DFT results

Task: estimate the GGA-PBE result for CdPb$_{3}$Se$_{2}$S$_{2}$ in R$\bar{3}$m, No. 166 (SL with (m, n) = (4, 4)).
Answer: computed band gap 0.52 eV

Q: What does GGA-PBE give for ordered Sc$_{0.25}$Al$_{0.25}$In$_{0.5}$N in P2/c, No. 13 (SL with (m, n) = (2, 2))?
A: The mean distance from Sc to its 6 nearest neighbours is 2.248 Å and the mean distance from Al to its 6 nearest neighbours is 2.136 Å.

Q: What does rev-vdW-DF2 give for a sheet of BN (two layers, parallel, N over N)?
A: The computed smallest direct gap is 4.080 eV.

Task: estimate the GGA-PBEsol result for In$_{2}$Al$_{2}$P$_{2}$BiSb in Pm, No. 6 (SL with (m, n) = (3, 3)).
Answer: density of states within about 0.4 eV of the Fermi level 0.187 states/eV per atom